Crystal & Space group & System & Theory & Remark & Result \\
\hline
Ti2GaC MAX phase & P6_3/mmc & substitutional Ta on the Ti site, 1 in 16 & DFT (r2SCAN) & - & density of states within about 0.4 eV of the Fermi level 0.346 states/eV per atom \\
Pd5Al2 & C2/c & (001) surface, 3.6 Å film & BEEF-vdW & doubtful & density of states within about 0.2 eV of the Fermi level 0.359 states/eV per atom \\
Ag7Zn2Ga2 & Imm2 & (010) surface, 17.6 Å film & BLYP & - & work function 3.83 eV \\
HfAg4Au4 & Cm & - & DFT-PBEsol & - & density of states within about 0.4 eV of the Fermi level 0.480 states/eV per atom; energy of mixing from HfAu8 and HfAg8 in the I4/mmm structure -53.76 meV/atom \\
BaCoO3 (barium cobaltite) & R-3m & neutral vacancy on the Ba sublattice (19-fold site), 30-atom cell & DFT (r2SCAN) & - & mean outward shift of the defect site's first shell of neighbours 0.001 Å; largest shift of a host atom 0.248 Å \\
LaYAl2 & P4/mmm & substitutional Cd on the Al site, 1 in 16 & r2SCAN+SOC & - & density of states within about 0.4 eV of the Fermi level 0.480 states/eV per atom \\
CaY2Cu & P4/mmm & (110) surface, 9.9 Å film & DFT (r2SCAN) & - & mean distance to the nearest neighbour 3.026 Å; distance between the film's outermost nuclei 8.045 Å; shortest distance between two atoms 2.803 Å \\
TmBi2O4Cl & P4/mmm & neutral vacancy on the Bi sublattice, 32-atom cell & hybrid DFT (HSE06) & - & density of states within about 0.4 eV of the Fermi level 0.179 states/eV per atom; spin polarisation near the Fermi level -48.44 %; net spin moment of the cell 10.99 μB; largest spin moment on one atom 1.976 μB \\
CsC2O2 & C2/m & neutral vacancy on the O sublattice, 40-atom cell & DFT-PBEsol & - & theoretical widest gap near the Fermi level 2.062 eV; theoretical gap between filled and empty levels 2.062 eV \\
BaSr2Au6 & - & film with its surfaces parallel to the (10-10) planes, about 7 Å thick ({11-20} on the underlying hexagonal axes), with Pt for the outermost Au & DFT (r2SCAN) & - & work function 3.93 eV \\
ScAg4 & I4/m & substitutional Pb on the Ag site, 25% Pb & BLYP & doubtful: the average over energy may be far from the value at the Fermi level itself, and can even change the other way & density of states within about 0.4 eV of the Fermi level 0.468 states/eV per atom \\
hexagonal titanium diboride & - & substitutional Zn on the Ti site, 1 in 8 & r2SCAN+SOC & - & substitution energy 5.21 eV \\
Sr3CaS2Cl4 & Pm & - & r2SCAN+D3(BJ) & - & mean distance from Ca to its 6 nearest neighbours 2.830 Å; mean distance from Sr to its 6 nearest neighbours 2.942 Å \\
MgZn2HgTe4 & I-4 & - & hybrid DFT (HSE06) & - & energy of formation -0.63 eV per atom \\
In3Ga3Al2As8 & Cm & substitutional Si on the Al site (site 1 of 2), 1 in 6 & hybrid DFT (HSE06) & - & theoretical widest gap near the Fermi level 0.561 eV; theoretical gap between filled and empty levels 0.000 eV \\
MgLaPd4In2 & R-3m & (11-20) surface, 11.3 Å film & DFT-PBEsol & - & density of states within about 0.2 eV of the Fermi level 0.513 states/eV per atom \\
MgHgTe2 & Pmn21 & - & DFT (r2SCAN) & - & mean electron mass 0.11 electron masses \\
IrNiGe2Si2 & R-3m & neutral vacancy on the Ni sublattice, 24-atom cell, from the pure elements & DFT-PBEsol & - & defect formation energy 1.98 eV \\
Ga4Al3N3P4 & Cm & neutral vacancy on the N sublattice (next to 1 Al and 3 Ga), 42-atom cell & DFT (r2SCAN) & doubtful & net spin moment of the cell 0.366 μB; largest spin moment on one atom 0.030 μB \\
cubic mercuric fluoride & - & (110) surface, 15.7 Å film & vdW-DF & - & theoretical band gap 1.37 eV \\
Hf5RhSb2 & I4/mcm & (100) surface, 10.9 Å film & DFT (r2SCAN) & - & mean distance to the nearest neighbour 2.781 Å; distance between the film's outermost nuclei 9.424 Å; shortest distance between two atoms 2.614 Å \\
Ag8In & I4/mmm & (001) surface, 4.1 Å film & DFT (r2SCAN) & doubtful & density of states within about 0.2 eV of the Fermi level 0.361 states/eV per atom \\
Mg4CdBeS3Te3 & Cm & - & WC & - & volume 25.7 Å³ per atom \\
Sc3Pt2Ag3 & P-62m & - & hybrid DFT (HSE06) & - & theoretical band gap 0.00 eV \\
Ti2WRu & P4/mmm & - & MACE-MPA-0 (machine-learned potential) & - & lowest optical phonon at the zone centre (negative if imaginary) 116.9 cm⁻¹ \\
BaSrH2Br4 & Pm & - & PET-OMAD-S+D3(BJ) (machine-learned potential) & - & energy of formation -1.85 eV per atom \\
Zr4InGeN2 & P-6m2 & neutral vacancy on the N sublattice, 32-atom cell, from the pure elements & PET-OMAD-S (machine-learned potential) & - & defect formation energy 4.54 eV \\
BaAl2Te4 & P4/nbm & (100) surface, 4.2 Å film & HISS & - & ionization potential 6.02 eV \\
Cd3HgS3Se & Cm & (010) surface, 6.3 Å film & hybrid DFT (HSE06) & - & ionization potential 6.46 eV \\
ScNi & Pm-3m & (110) surface, 13.3 Å film & DFT (LDA) & - & surface energy 1.54 J/m² \\
Ti2NbGe6 & C222 & (001) surface, 20.2 Å film & HSEsol & doubtful: it includes the strain energy of another functional's geometry & surface energy 1.99 J/m² \\
Sn2O3 (tin sesquioxide) & - & substitutional Sb on the Sn site (6-fold site) in a sheet, 1 in 12 & DFT-PBEsol & - & theoretical widest gap near the Fermi level 1.172 eV; theoretical gap between filled and empty levels 0.135 eV \\